Computed values

| compound | space group | case | theory | result |
|---|---|---|---|---|
| tetragonal HfO2 | - | ε = +2% along [001], all other strain components zero | PBEsol | nearest-neighbor distance averaged over all atoms 2.060 Å; distance from hafnium to the closest atom in its first coordination shell 2.060 Å; largest Hf–ligand distance in the first coordination shell 2.060 Å |
| ScB2N3 | #38 | lattice parameters set to AlB2N3 values | rVV10 | nearest-neighbor distance averaged over all atoms 1.477 Å; mean distance between the scandium site and the 3 closest atoms 1.876 Å |
| SrCaO2 | P-6m2 | on the lattice of BaCaO2 | PBEsol | nearest-neighbor distance averaged over all atoms 2.551 Å; mean distance between the strontium site and the 6 closest atoms 2.607 Å |
| LaScO3 | #194 | lattice parameters set to YScO3 values | PBEsol | nearest-neighbor distance averaged over all atoms 2.063 Å; mean distance between the lanthanum site and the 6 closest atoms 2.310 Å |
| BaSrRu2O6 | Amm2 | +2.4% uniaxial strain along [100], other dimensions held | PBEsol | nearest-neighbor distance averaged over all atoms 2.127 Å; distance from strontium to the closest atom in its first coordination shell 2.552 Å; largest Sr–ligand distance in the first coordination shell 2.634 Å |
| MgZn5S6 | #8 | ε = +3% along [001], all other strain components zero | PBE | nearest-neighbor distance averaged over all atoms 2.388 Å; distance from sulfur to the closest atom in its first coordination shell 2.375 Å; largest S–ligand distance in the first coordination shell 2.485 Å |
| CdMgSTe | #160 | under biaxial strain of +3% in the (10-10) plane, other dimensions fixed | PBE | nearest-neighbor distance averaged over all atoms 2.664 Å; distance from sulfur to the closest atom in its first coordination shell 2.604 Å; largest S–ligand distance in the first coordination shell 2.645 Å |
| Pd2TeSeS2 | - | atomically thin sheet, in-plane strain: +1%, biaxial | PBE | nearest-neighbor distance averaged over all atoms 2.355 Å; thickness excluding van der Waals radii 1.550 Å; distance from selenium to the closest atom in its first coordination shell 2.300 Å; largest Se–ligand distance in the first coordination shell 2.472 Å |